DFT results

According to r2SCAN meta-GGA, BaMg2Bi2 (P-3m1) has a ρ of 5.86 g/cm3, an energy relative to competing phases of -101 meV/atom and a cohesive energy of 2.80 eV/atom. Measurements on BaMg2Bi2 (P-3m1) find a density of 5.95 g/cm³ (Al2CaSi2 type, X-ray density).
At the DFT (PBEsol) level, Ni4Be3Ga (Im-3m) shows a ρ of 7.16 g/cm3, an energy relative to competing phases of 71 meV/atom and an electronic DOS g(E_F) of 0.55 per eV per atom.
At the r2SCAN+U level, CaNiSi2O6 clinopyroxene shows a ρ of 3.81 g/cm3 and an energy relative to competing phases of -15 meV/atom.
At the r2SCAN meta-GGA level, MnPd2 (Immm) shows a ρ of 9.97 g/cm3, an energy relative to competing phases of 47 meV/atom, a cohesive energy of 4.22 eV/atom and an electronic DOS g(E_F) of 0.38 per eV per atom.
At the r2SCAN meta-GGA level, CuBeSe2 (I-42d) shows a ρ of 5.12 g/cm3, an energy relative to competing phases of 72 meV/atom, a cohesive energy of 3.69 eV/atom and an electronic DOS g(E_F) of 0.69 per eV per atom.
According to r2SCAN+rVV10, NaLaCd2Te2S2 (R-3m) has a ρ of 4.84 g/cm3, an energy relative to competing phases of 47 meV/atom and a cohesive energy of 3.67 eV/atom.
According to r2SCAN meta-GGA, TiVFe4Si2 (R-3m) has a ρ of 7.02 g/cm3, an energy relative to competing phases of 21 meV/atom, a cohesive energy of 5.09 eV/atom and an electronic DOS g(E_F) of 0.41 per eV per atom.
At the r2SCAN meta-GGA level, ScSbO4 (I41md) shows a ρ of 5.39 g/cm3, an energy relative to competing phases of 25 meV/atom and a cohesive energy of 5.52 eV/atom.
At the r2SCAN meta-GGA level, AlSi2 (I41/amd) shows a ρ of 2.10 g/cm3, an energy relative to competing phases of 234 meV/atom, a cohesive energy of 4.08 eV/atom and an electronic DOS g(E_F) of 0.26 per eV per atom.
According to r2SCAN+rVV10, Mo2Tc (P-3m1) has a ρ of 10.63 g/cm3, an energy relative to competing phases of 63 meV/atom, a cohesive energy of 6.16 eV/atom and an electronic DOS g(E_F) of 0.93 per eV per atom.
According to r2SCAN+D3, NaBaAsTe3 (P-3) has a ρ of 4.83 g/cm3 and an energy relative to competing phases of 73 meV/atom.
According to r2SCAN+rVV10, RhIrSe3 (R-3) (no spin) has a ρ of 9.37 g/cm3 and a cohesive energy of 4.72 eV/atom.
According to r2SCAN meta-GGA, ErLuO2(O2) (Cm) has a ρ of 9.18 g/cm3 and an energy relative to competing phases of 15 meV/atom.
According to r2SCAN meta-GGA, rutile germanium dioxide has a ρ of 6.22 g/cm3, an energy relative to competing phases of -472 meV/atom and a cohesive energy of 5.00 eV/atom. Experimentally, GeO2 (P42/mnm) has a density of 6.239 g/cm³ (tetragonal, 298 K) and a cohesive energy of 340.9 kcal/mol (rutile).
According to r2SCAN+rVV10, Sc2HfS5 (C2/m) has a ρ of 4.05 g/cm3, an energy relative to competing phases of 24 meV/atom and a cohesive energy of 5.85 eV/atom.
At the r2SCAN+U level, CoO2 (C2/m) shows a ρ of 4.81 g/cm3 and an energy relative to competing phases of 159 meV/atom.
According to r2SCAN+rVV10, BaAg2SiTe4 (I-42m) has a ρ of 5.88 g/cm3, an energy relative to competing phases of 16 meV/atom and a cohesive energy of 3.54 eV/atom.
According to r2SCAN meta-GGA, PrB2C2 (P4/mbm) has a ρ of 5.48 g/cm3, an energy relative to competing phases of -97 meV/atom and an electronic DOS g(E_F) of 0.19 per eV per atom.
According to r2SCAN meta-GGA, BiScCl6 (C2) has a ρ of 3.19 g/cm3, an energy relative to competing phases of 0 meV/atom and a cohesive energy of 3.56 eV/atom.
According to r2SCAN meta-GGA, LiMnAu (P4/nmm) has a ρ of 9.22 g/cm3, an energy relative to competing phases of 70 meV/atom, a cohesive energy of 3.08 eV/atom and an electronic DOS g(E_F) of 0.42 per eV per atom.
According to r2SCAN meta-GGA, silver indium sulfide (R-3m) has a ρ of 5.97 g/cm3, an energy relative to competing phases of 44 meV/atom and a cohesive energy of 3.33 eV/atom. Measurements on AgInS2 (chalcopyrite, I-42d) find a density of 5 g/cm³ (X-ray).
According to r2SCAN meta-GGA, Ba2Ta6Nb9O32 (R-3) has a ρ of 7.18 g/cm3, an energy relative to competing phases of -14 meV/atom, a cohesive energy of 7.07 eV/atom and an electronic DOS g(E_F) of 0.17 per eV per atom.
According to r2SCAN+rVV10, CsAu3 (R-3m) has a ρ of 9.91 g/cm3, an energy relative to competing phases of 24 meV/atom, a cohesive energy of 3.22 eV/atom and an electronic DOS g(E_F) of 0.29 per eV per atom.
At the r2SCAN meta-GGA level, Nb2In11S4 (P-3m1) shows a ρ of 6.40 g/cm3, an energy relative to competing phases of 35 meV/atom, a cohesive energy of 3.46 eV/atom and an electronic DOS g(E_F) of 0.43 per eV per atom.